Computed values

Within transition-state theory on rev-vdW-DF2//r2SCAN+rVV10 (no better than guessing on published processes), the initial uptake of tetrakis(dimethylamido)molybdenum with no inhibitor on disordered RuO2 layer on Ru(0001), with 3.8 OH per nm² (a model of ruthenium's native oxide) versus amorphous SiO2 with 4.1 OH per nm² (precursor at 10 Pa) (remark: this method missed its lab check on sticking probabilities; first steps on ideal surfaces, not a film's selectivity; one patch of a glass that a learned potential made; the slab has a lower form; this approach missed its lab check on selectivity; uptake on SiO2 may be too high; uptake on oxidised Ru may be too high) is found to have a log₁₀(r(oxidised Ru)/r(SiO2)), T = 150 °C of 0.0, a log₁₀(r(oxidised Ru)/r(SiO2)), T = 250 °C of 0.0 and a log₁₀(r(oxidised Ru)/r(SiO2)), T = 350 °C of 0.0.